clean AlN(10-10) surface, ordered monolayer of the phosphonic acid C10H6F17O3P (R-PO(OH)2 → RPO3H* + H*, R = 1H,1H,2H,2H-perfluorodecyl, H* on a surface anion), 2.59 molecules per nm², 2 per cell by rev-vdW-DF2 (remark: this kind of calculation missed its lab check; protons moved, so the layer isn't quite the equation's product) -> monolayer thickness (top atom of the uncoated surface to top atom of the molecules, excluding H) 12.3 Å
clean NiAl(110) surface, ordered monolayer of the phosphonic acid C11H25O3P (R-PO(OH)2 → RPO3H* + ½ H2, R = undecyl), 3.46 molecules per nm², 2 per cell by rev-vdW-DF2 (remark: this kind of calculation missed its lab check) -> monolayer thickness (top atom of the uncoated surface to top atom of the molecules, excluding H) 12.8 Å
clean GaN(10-10) surface, ordered monolayer of the thiol C7H8S (R-SH → RS* + H*, R = benzyl, H* on a surface anion), 3.04 molecules per nm², 1 per cell by rev-vdW-DF2 (remark: this kind of calculation missed its lab check) -> monolayer thickness (top atom of the uncoated surface to top atom of the molecules, excluding H) 5.7 Å
bare W(110) surface, ordered monolayer of the phosphonic acid C6H2F5O3P (R-PO(OH)2 → RPO3H* + ½ H2, R = pentafluorophenyl), 3.54 molecules per nm², 2 per cell by rev-vdW-DF2 (remark: this kind of calculation missed its lab check) -> monolayer thickness (top atom of the uncoated surface to top atom of the molecules, excluding H) 8.7 Å
bare Au(111), ordered monolayer of the sulfonic acid C4H10O3S (R-SO3H → RSO3* + ½ H2, R = butyl), 4.58 molecules per nm², 1 per cell by rev-vdW-DF2 (remark: this kind of calculation missed its lab check; without the herringbone reconstruction) -> monolayer thickness (top atom of the uncoated surface to top atom of the molecules, excluding H) 7.2 Å
bare Ta(110) surface, ordered monolayer of the phosphonic acid C12H11O3P (R-PO(OH)2 → RPO3H* + ½ H2, R = biphenyl-4-yl), 3.72 molecules per nm², 2 per cell by rev-vdW-DF2 (remark: this kind of calculation missed its lab check) -> monolayer thickness (top atom of the uncoated surface to top atom of the molecules, excluding H) 10.4 Å
bare Ir(111), ordered monolayer of the phosphonic acid C8H19O3P (R-PO(OH)2 → RPO3* + H2, R = octyl), 3.93 molecules per nm², 1 per cell by rev-vdW-DF2 (remark: this kind of calculation missed its lab check) -> monolayer thickness (top atom of the uncoated surface to top atom of the molecules, excluding H) 10.2 Å
clean wz-ZnO(10-10) surface, ordered monolayer of the carboxylic acid C9H18O2 (R-COOH → RCOO* + H*, R = octyl, H* on a surface anion), 3.98 molecules per nm², 2 per cell by rev-vdW-DF2 (remark: this kind of calculation missed its lab check) -> monolayer thickness (top atom of the uncoated surface to top atom of the molecules, excluding H) 10.0 Å
bare tetragonal SrTiO3(001), SrO-ended, ordered monolayer of the sulfonic acid C4H10O3S (R-SO3H → RSO3* + H*, R = butyl, H* on a surface anion), 4.95 molecules per nm², 3 per cell by rev-vdW-DF2 (remark: this kind of calculation missed its lab check) -> monolayer thickness (top atom of the uncoated surface to top atom of the molecules, excluding H) 7.7 Å